Calculated properties

With r²SCAN and r²SCAN+rVV10, we obtain for CdZnTe2 (cadmium zinc telluride) (P-4m2) (remark: signs depend on the cell's orientation) an electrons' part of the Pockels coefficient (r51) of 4.08 pm/V and an electrons' part of the Pockels coefficient (r13) of 4.10 pm/V.
Calculations on BaP (barium phosphide) (P-62m) with r²SCAN and r²SCAN+rVV10 (remark: signs depend on the cell's orientation) yield an electrons' part of the Pockels coefficient (r11) of 0.07 pm/V.
Calculations on La2MoO6 (lanthanum molybdenum oxide) (I-42m) with r2SCAN meta-GGA (remark: signs depend on the cell's orientation) yield an electrons' part of the Pockels coefficient (r41) of 0.16 pm/V and an electrons' part of the Pockels coefficient (r63) of 0.16 pm/V.
Calculations on Cu3TaSe3S (R3m) with r2SCAN meta-GGA (remark: signs depend on the cell's orientation) yield an electrons' part of the Pockels coefficient (r22) of -0.86 pm/V, an electrons' part of the Pockels coefficient (r33) of 0.92 pm/V, an electrons' part of the Pockels coefficient (r51) of -0.31 pm/V and an electrons' part of the Pockels coefficient (r13) of -0.31 pm/V.
With r2SCAN meta-GGA, we obtain for CuScS2 (P3m1) (remark: signs depend on the cell's orientation) an electrons' part of the Pockels coefficient (r33) of -4.57 pm/V, an electrons' part of the Pockels coefficient (r51) of 1.07 pm/V, an electrons' part of the Pockels coefficient (r22) of -0.77 pm/V and an electrons' part of the Pockels coefficient (r13) of 1.07 pm/V.
With r2SCAN meta-GGA, we obtain for Zn2SiO5 (Imm2) (remark: signs depend on the cell's orientation) an electrons' part of the Pockels coefficient (r13) of 0.24 pm/V, an electrons' part of the Pockels coefficient (r42) of -0.20 pm/V, an electrons' part of the Pockels coefficient (r33) of 0.11 pm/V, an electrons' part of the Pockels coefficient (r51) of 0.27 pm/V and an electrons' part of the Pockels coefficient (r23) of -0.20 pm/V.
Calculations on Ag3PS4 (silver tetrathiophosphate) (P-43n) with r2SCAN meta-GGA (remark: signs depend on the cell's orientation) yield an electrons' part of the Pockels coefficient (r41) of -1.42 pm/V.
Calculations on GaSnIrS2 (Cm) with r2SCAN meta-GGA (remark: signs depend on the cell's orientation) yield an electrons' part of the Pockels coefficient (r11) of -3.81 pm/V, an electrons' part of the Pockels coefficient (r21) of -1.96 pm/V, an electrons' part of the Pockels coefficient (r62) of -2.21 pm/V, an electrons' part of the Pockels coefficient (r23) of 1.65 pm/V, an electrons' part of the Pockels coefficient (r31) of -1.88 pm/V and an electrons' part of the Pockels coefficient (r53) of -1.81 pm/V.
With r²SCAN and r²SCAN+rVV10, we obtain for Cd4TeSe3 (Pmm2) (remark: signs depend on the cell's orientation) an electrons' part of the Pockels coefficient (r42) of 3.58 pm/V, an electrons' part of the Pockels coefficient (r51) of -3.55 pm/V, an electrons' part of the Pockels coefficient (r23) of 3.58 pm/V, an electrons' part of the Pockels coefficient (r13) of -3.52 pm/V and an electrons' part of the Pockels coefficient (r33) of 0.04 pm/V.
With r2SCAN meta-GGA, we obtain for Ag3PdF7 (silver palladium fluoride) (Cm) (remark: signs depend on the cell's orientation) an electrons' part of the Pockels coefficient (r51) of -6.84 pm/V, an electrons' part of the Pockels coefficient (r31) of 2.25 pm/V, an electrons' part of the Pockels coefficient (r33) of -6.68 pm/V, an electrons' part of the Pockels coefficient (r21) of 1.13 pm/V, an electrons' part of the Pockels coefficient (r62) of 1.35 pm/V and an electrons' part of the Pockels coefficient (r13) of -7.47 pm/V.
Calculations on Sr2ScGaS5 (strontium scandium gallium sulfide) (Cmc2_1) with r2SCAN meta-GGA (remark: signs depend on the cell's orientation) yield an electrons' part of the Pockels coefficient (r42) of -0.72 pm/V, an electrons' part of the Pockels coefficient (r23) of -0.72 pm/V, an electrons' part of the Pockels coefficient (r13) of 0.90 pm/V, an electrons' part of the Pockels coefficient (r51) of 0.98 pm/V and an electrons' part of the Pockels coefficient (r33) of -0.38 pm/V.
Calculations on B8O (Cm) with r2SCAN meta-GGA (remark: signs depend on the cell's orientation) yield an electrons' part of the Pockels coefficient (r33) of 0.72 pm/V, an electrons' part of the Pockels coefficient (r23) of -0.58 pm/V, an electrons' part of the Pockels coefficient (r42) of -0.60 pm/V, an electrons' part of the Pockels coefficient (r62) of 0.26 pm/V, an electrons' part of the Pockels coefficient (r31) of -0.23 pm/V and an electrons' part of the Pockels coefficient (r53) of -0.23 pm/V.
Calculations on GaPSe2S2 (P222) with r²SCAN and r²SCAN+rVV10 (remark: signs depend on the cell's orientation) yield an electrons' part of the Pockels coefficient (r52) of 1.32 pm/V, an electrons' part of the Pockels coefficient (r41) of 1.23 pm/V and an electrons' part of the Pockels coefficient (r63) of 1.13 pm/V.
With r2SCAN meta-GGA, we obtain for Pb5ZrTi4O15 (PZT 20/80) (Cmm2) (remark: signs depend on the cell's orientation) an electrons' part of the Pockels coefficient (r51) of 1.89 pm/V, an electrons' part of the Pockels coefficient (r42) of 1.86 pm/V, an electrons' part of the Pockels coefficient (r13) of 1.78 pm/V, an electrons' part of the Pockels coefficient (r23) of 1.76 pm/V and an electrons' part of the Pockels coefficient (r33) of -0.18 pm/V.
With r2SCAN meta-GGA, we obtain for Ag2GeSeS2 (Cmc2_1) (remark: signs depend on the cell's orientation) an electrons' part of the Pockels coefficient (r33) of -3.33 pm/V, an electrons' part of the Pockels coefficient (r51) of 2.45 pm/V, an electrons' part of the Pockels coefficient (r13) of 2.96 pm/V, an electrons' part of the Pockels coefficient (r23) of 2.25 pm/V and an electrons' part of the Pockels coefficient (r42) of 2.01 pm/V.
With r²SCAN and r²SCAN+rVV10, we obtain for ramanite-(Rb) (RbB5O6(OH)4·2H2O) (remark: signs depend on the cell's orientation) an electrons' part of the Pockels coefficient (r42) of 0.00 pm/V, an electrons' part of the Pockels coefficient (r23) of 0.00 pm/V, an electrons' part of the Pockels coefficient (r33) of 0.11 pm/V, an electrons' part of the Pockels coefficient (r51) of -0.02 pm/V and an electrons' part of the Pockels coefficient (r13) of -0.02 pm/V.
Calculations on C2H6KN4O4P (Fdd2) with r²SCAN and r²SCAN+rVV10 (remark: signs depend on the cell's orientation) yield an electrons' part of the Pockels coefficient (r42) of 0.65 pm/V, an electrons' part of the Pockels coefficient (r13) of -0.55 pm/V, an electrons' part of the Pockels coefficient (r51) of -0.59 pm/V, an electrons' part of the Pockels coefficient (r23) of 0.55 pm/V and an electrons' part of the Pockels coefficient (r33) of -0.04 pm/V.
With r2SCAN meta-GGA, we obtain for Zr2(AsO4)2(SO4) (Cc) (remark: signs depend on the cell's orientation) an electrons' part of the Pockels coefficient (r11) of 0.13 pm/V, an electrons' part of the Pockels coefficient (r31) of 0.07 pm/V, an electrons' part of the Pockels coefficient (r53) of 0.06 pm/V, an electrons' part of the Pockels coefficient (r13) of 0.12 pm/V, an electrons' part of the Pockels coefficient (r62) of -0.02 pm/V and an electrons' part of the Pockels coefficient (r42) of -0.03 pm/V.
With r2SCAN meta-GGA, we obtain for kesterite-type CZGS (remark: signs depend on the cell's orientation) an electrons' part of the Pockels coefficient (r41) of 2.16 pm/V, an electrons' part of the Pockels coefficient (r63) of 2.15 pm/V, an electrons' part of the Pockels coefficient (r51) of 1.44 pm/V and an electrons' part of the Pockels coefficient (r13) of 1.43 pm/V.
Calculations on MgZnS2 (R3m) with r2SCAN meta-GGA (remark: signs depend on the cell's orientation) yield an electrons' part of the Pockels coefficient (r22) of -0.98 pm/V, an electrons' part of the Pockels coefficient (r33) of 0.71 pm/V, an electrons' part of the Pockels coefficient (r13) of -0.49 pm/V and an electrons' part of the Pockels coefficient (r51) of -0.50 pm/V.
With r²SCAN and r²SCAN+rVV10, we obtain for beta-silver(I) iodide (remark: signs depend on the cell's orientation) an electrons' part of the Pockels coefficient (r33) of -0.64 pm/V, an electrons' part of the Pockels coefficient (r13) of 0.44 pm/V and an electrons' part of the Pockels coefficient (r51) of 0.44 pm/V.
With r²SCAN and r²SCAN+rVV10, we obtain for AgZn2GaTe4 (I-42m) (remark: signs depend on the cell's orientation) an electrons' part of the Pockels coefficient (r41) of 5.00 pm/V and an electrons' part of the Pockels coefficient (r63) of 5.00 pm/V.
Calculations on AlVO4 (I-4) with r2SCAN meta-GGA (remark: signs depend on the cell's orientation) yield an electrons' part of the Pockels coefficient (r51) of -1.78 pm/V, an electrons' part of the Pockels coefficient (r13) of -1.78 pm/V, an electrons' part of the Pockels coefficient (r41) of -0.51 pm/V and an electrons' part of the Pockels coefficient (r63) of -0.51 pm/V.
With r2SCAN meta-GGA, we obtain for La2O2(O2) (Amm2) (remark: signs depend on the cell's orientation) an electrons' part of the Pockels coefficient (r13) of 0.56 pm/V, an electrons' part of the Pockels coefficient (r42) of -0.70 pm/V, an electrons' part of the Pockels coefficient (r33) of -0.27 pm/V, an electrons' part of the Pockels coefficient (r51) of 0.63 pm/V and an electrons' part of the Pockels coefficient (r23) of -0.64 pm/V.